Calculated properties

transition-state theory on rev-vdW-DF2//r2SCAN+rVV10 predicts that the reaction MoOF4 → MoOF3* + F* at a full inhibitor layer of (dimethylamino)trimethylsilane (bound by SiMe3(NMe2) + H* → SiC3H9* + C2H7N; 2.8 per nm²) on amorphous SiO<sub>2</sub> with 4.1×10¹⁴ OH/cm² (1.45 nm² supercell, gas pressure 10 Pa) (remark: not checked against measurements; an unconfirmed saddle; one patch of a glass that a learned potential made; the slab has a lower form; with estimated vibrations) has a log10 of the rate constant of the reaction from the adsorbed state in s⁻¹ (400 °C) of 1.2.